DFT results

compound, theory, result
"YRh2(110) grown on InTaO4(010), coincidence cell 2", r²SCAN+rVV10, minimum interfacial distance 2.21 Å; dipole-induced potential shift at the interface -0.284 eV
"RuO2(110) grown on SrTiO3(100), coincidence cell 2", r²SCAN+rVV10, minimum interfacial distance 1.87 Å; dipole-induced potential shift at the interface 0.199 eV
Bi3Se4(0001) grown on PbSe(111), r²SCAN+rVV10, minimum interfacial distance 3.35 Å; dipole-induced potential shift at the interface 0.471 eV
CuAl2(110) grown on In4Se3(010), r²SCAN+rVV10, minimum interfacial distance 2.45 Å; dipole-induced potential shift at the interface -0.123 eV
PtTe2(0001) grown on Pb3O4(110), r²SCAN+rVV10, minimum interfacial distance 3.11 Å; dipole-induced potential shift at the interface 0.203 eV
Fm-3m TbTe(100) on I4/mcm Nb5Si3(100), r²SCAN+rVV10, minimum interfacial distance 2.87 Å
P63/mmc Ti2AlN(0001) on P63/mmc ScAl3C3(0001), r²SCAN+rVV10, minimum interfacial distance 2.85 Å; dipole-induced potential shift at the interface 2.54 eV
Ni2Si(100) grown on BaSi2O5(100), r²SCAN+rVV10, minimum interfacial distance 2.02 Å; dipole-induced potential shift at the interface 2.70 eV
"Cr2AlC(0001) grown on NaScO2(10-14), coincidence cell 2", r²SCAN+rVV10, minimum interfacial distance 2.15 Å; dipole-induced potential shift at the interface 2.87 eV
MgPd(110) grown on ZrS3(001), r²SCAN+rVV10, minimum interfacial distance 2.45 Å; dipole-induced potential shift at the interface -0.626 eV
ThIr5(0001) grown on GeF2(101), r²SCAN+rVV10, minimum interfacial distance 2.35 Å; dipole-induced potential shift at the interface 0.155 eV
SrSn2As2(0001) grown on cubic HfO2(111), r²SCAN+rVV10, minimum interfacial distance 3.19 Å; dipole-induced potential shift at the interface 0.0520 eV
Fm-3m Pd(100) on Ia-3d Y3Al5O12(100), r²SCAN+rVV10, minimum interfacial distance 2.03 Å; dipole-induced potential shift at the interface 0.831 eV
fcc Co(111) grown on CaAgAs(10-10), r²SCAN+rVV10, minimum interfacial distance 2.44 Å; dipole-induced potential shift at the interface 1.59 eV
BaPd(010) grown on Sc4C3(100), r²SCAN+rVV10, minimum interfacial distance 2.09 Å
Sn(101) grown on Na2Te(111), r²SCAN+rVV10, minimum interfacial distance 3.17 Å; dipole-induced potential shift at the interface 1.20 eV